{"compound": "V_Ga near the interface of Al2O3 with the As-terminated (001) face of In0.5Ga0.5As", "system": "8.3 Å into the In0.5Ga0.5As from interface 1, the upper As-terminated (001) face of In0.5Ga0.5As against Al2O3, at a site bonded to 4 As", "method": "r2SCAN", "remark": "one site in one model; one charge is only metastable; the defect moves or rebonds away from this site; not converged with the cell's size; a broken-symmetry spin state; the same calculation in HSE06 missed its lab check", "ε(0/-1) − E_VBM, In0.5Ga0.5As [eV]": 0.37}